Calculated properties

Formula  Symmetry  System  Theory  Result  experiment
Z-phase CrTaN  P4/nmm, no. 129  -  r2SCAN  computed band gap 0.00 eV  -
Sr2ThIr8PbGe6Si2  P4/mmm, no. 123  -  r2SCAN  computed band gap 0.00 eV  -
Zr3WOs3  R-3  (3-2-12) surface  r2SCAN  specific surface energy 2.53 J m⁻²  -
Fe2B (iron hemiboride)  P-62m, no. 189  -  r2SCAN  total magnetic moment per atom 1.49 μB per atom  Fe2B (I4/mcm): saturation moment per atom = 1.27 μB (0 K, absolute saturation)